First-principles data

According to r2SCAN+rVV10, a free-standing (-111) film of 6 cation layers cut from monoclinic (P21/c) HfO2 (bare, doped with 1 La for Hf and 1 F for O per 44 Å² cell, dopants in the middle layers) (remark: not checked against measurements) has a nearest La–F separation of 2.41 angstrom and a mean change in the vectors of bonds distant from the dopant sites of 0.03 angstrom.